We ran r2SCAN on MgSc2GeO6 (R3) and found that its total (electronic + ionic) dielectric constant is 14.6.
When monoclinic MgY4Se7 (Cm) (+1% strain applied along the [010] axis) is calculated with PBEsol, the computed E_g^dir is 1.092 eV.
We ran HSE06 on trigonal B6P2AsSb3 (P3m1) and found that its effective mass of electrons is 0.37 m0.
We ran BEEF-vdW on monoclinic Ta6O (C2/m) (under 20 GPa) and found that its volume per atom is 15.3 Å³/atom.
We ran r2SCAN on cubic TiRu3B (Pm-3m) and found that its heat of formation is -0.34 eV/atom.
When cubic Ca2HgSi (Fm-3m) is calculated with HSE06, the volume per atom is 25.3 Å³/atom.
Experiment gives unstrained BiFeO3 (rhombohedral R3c) a highest zone-centre phonon of 525 cm⁻¹ (bulk sample, E mode, Raman spectroscopy). When rhombohedral BiFeO3 (R3c) (-3% biaxial strain in the (0001) plane) is calculated with PBEsol (remark: without LO-TO splitting), the top zone-centre optical mode is 595 cm-1.
We ran HSE06 on Fe2Pd3Au (P4/mmm) and found that its heat of formation is -0.32 eV/atom.
We ran MACE-MPA-0 (machine-learned potential) on orthorhombic Ba2CdO3 (Immm) (remark: without LO-TO splitting) and found that its top zone-centre optical mode is 454 cm-1.
When trigonal WTiSi2C4 (P3m1) is calculated with PBEsol (remark: without LO-TO splitting), the top zone-centre optical mode is 843 cm-1.
In the lab, Mg2Ge (Fm-3m) shows a Debye temperature of 363 K. When antifluorite Mg2Ge is calculated with PET-OMAD-S (machine-learned potential), the polycrystalline P-wave velocity is 5.526 km/s, the polycrystalline shear wave velocity is 3.357 km/s and the Debye temperature from elastic constants is 397.6 K.
We ran r2SCAN on ZrGeO4 (I41/a) and found that its G_Hill is 97.56 GPa, its E_Hill is 256.1 GPa, its elastic stiffness constant C11 is 419.9 GPa, its elastic stiffness constant C12 is 179.6 GPa, its elastic stiffness constant C13 is 140.0 GPa and its elastic stiffness constant C33 is 321.5 GPa.
When monoclinic Ba3Sr3As2PBr3 (Cm) (+2.4% biaxial strain parallel to (010)) is calculated with PBEsol (remark: without LO-TO splitting), the top zone-centre optical mode is 212 cm-1.
When MgLiCuSnS4 (I-4) (+3% biaxial strain in the (001) plane) is calculated with SevenNet-l3i5 (machine-learned potential) (remark: without LO-TO splitting), the top zone-centre optical mode is 344 cm-1.
We ran PBEsol on ZrHf2Mo (P4/mmm) and found that its elastic stiffness constant C13 is 94.72 GPa, its elastic stiffness constant C33 is 150.8 GPa, its elastic stiffness constant C44 is 30.48 GPa, its direction-averaged ω_p is 5.625 eV, its in-plane Drude plasma frequency is 6.141 eV and its Drude plasma energy ħω_p along the c axis is 4.417 eV.
Experimentally, Mg0.5Zn0.5O (alloy) has a band gap of 4.5 eV (film). We ran HSE06 on orthorhombic MgZnO2 (Pmmn) (+0.75% biaxial strain parallel to (100)) and found that its computed E_gap is 4.15 eV.